Compound, Space group, System, expt., Method, Remark, Specific surface energy [J m-2]
Li2ZrF6, P-31m, "(11-20) face, film 10.0 angstroms in thickness", -, HISS, doubtful: it includes the strain energy of another functional's geometry, 0.71
UBi2, P4/nmm, "(100) face, film 11.0 angstroms in thickness", -, PBEsol, not the ground state, 0.96
RhPSe, P2_13, "(001) face, film 11.6 angstroms in thickness", -, AM05, doubtful: it includes the strain energy of another functional's geometry, 1.25
HfFeGe, I4/mmm, "(001) surface, 19.7 Å film", -, PBEsol, -, 1.52
Y3Ir2NiAl3, P-62m, "(10-10) surface, 6.0 Å film", -, r²SCAN, -, 1.60
ScPtCu, I4mm, "(100) surface, 6.7 Å film", -, PBEsol, -, 1.85
Ga3AlN4, Cm, "(010) surface, 6.3 Å film", -, PET-OMat-S (machine-learned potential), -, 1.79
LaScNiP2, P6_3mc, "(10-10) face, film 6.9 angstroms in thickness", -, HSE06, doubtful: it includes the strain energy of another functional's geometry, 1.69
CoPtSi, F-43m, "(110) surface, 9.6 Å film", -, PBEsol, -, 2.17
AgHg2AlS4, I-42m, "(100) face, film 5.8 angstroms in thickness", -, r2SCAN+SOC, doubtful: it includes the strain energy of another functional's geometry, 0.42
CaScSe2, R-3m, "(10-10) surface, 3.4 Å film", -, SOGGA, doubtful: it includes the strain energy of another functional's geometry, 1.00
Y3GeC, Cmcm, "(100) face, film 7.4 angstroms in thickness", -, HSE06, doubtful: it includes the strain energy of another functional's geometry, 1.22
Pb2CdSeTe2, Imm2, "(010) face, film 9.3 angstroms in thickness", -, PET-OMat-S (machine-learned potential), -, 0.15
Mg2PdGa3, P6_3/mmc, "(10-10) face, film 13.6 angstroms in thickness", -, PBEsol, -, 0.76
Cd4ZnSTe4, R3m, "(11-20) surface, 4.4 Å film", -, vdW-DF2, doubtful: it includes the strain energy of another functional's geometry, 0.21
Mg2La3In, P4/mmm, "(110) face, film 13.8 angstroms in thickness", -, PET-MAD-S 1.6 (machine-learned potential), -, 0.80
MgAgSn, I4/mmm, "(110) face, film 6.8 angstroms in thickness", -, PBEsol, -, 0.77
AgSnInSe3, Cmcm, "(110) face, film 11.3 angstroms in thickness", -, r²SCAN, -, 0.36
In5N2PAs2, Imm2, "(100) face, film 5.9 angstroms in thickness", -, r²SCAN, -, 0.71
Mn2As, F-43m, "(110) face, film 5.8 angstroms in thickness", -, SevenNet-l3i5 (machine-learned potential), -, 1.83
PtAg, R-3m, "(10-11) face, film 7.2 angstroms in thickness", -, HSE06, doubtful: it includes the strain energy of another functional's geometry, 1.33
SrPuO4, R-3m, "(11-20) face, film 7.8 angstroms in thickness", -, MACE-MPA-0 (machine-learned potential), -, 0.64
Fr2VOF5, I4mm, "(100) face, film 12.7 angstroms in thickness", -, HISS+SOC, doubtful: it includes the strain energy of another functional's geometry, 0.11
BaGaGeH, P3m1, "(11-20) face, film 10.8 angstroms in thickness", -, HSE06, -, 0.70
SrAuSbSe3, P2_1/m, "(010) face, film 8.0 angstroms in thickness", -, PBEsol, -, 0.24
Y4RuCu3, P4/mmm, "(110) face, film 4.8 angstroms in thickness", -, LDA, doubtful: it includes the strain energy of another functional's geometry, 1.41
Sr2Pd, I4/mcm, "(100) face, film 7.4 angstroms in thickness", -, PET-MAD-S 1.6 (machine-learned potential), -, 0.35
Nb, Fd-3m, "(111) face, film 15.4 angstroms in thickness", "Nb (Im-3m): mean surface energy 2.1 J/m² (high temperature, near melting point)", MEAM (force field), -, 2.15
Mn5Fe2, C2/c, "(110) face, film 7.9 angstroms in thickness", -, MEAM (force field), -, 1.80
AlB2-type ZrB2, -, "(10-11) face, film 12.9 angstroms in thickness", -, MS-B86bl, doubtful: it includes the strain energy of another functional's geometry, 2.85
Y5PtS4, I4/mmm, "(100) surface, 3.9 Å film", -, r2SCAN+SOC, doubtful: it includes the strain energy of another functional's geometry, 1.21
cubic Zr2C, Fd-3m, "(001) face, film 9.3 angstroms in thickness", -, r²SCAN, -, 1.84